DFT results

Q: What does DFT-PBEsol give for a lone Ag adatom at a step of Al(100) whose edge runs along a close-packed row?
A: The energy change for attachment to the step from the lower terrace, relative to the terrace site is -0.199 eV.

Q: What does DFT-PBEsol give for a single Sb adatom at an A step (with a square microfacet) of Pd(111)?
A: The energy change for attachment to the step from the lower terrace, relative to the terrace site is -1.003 eV.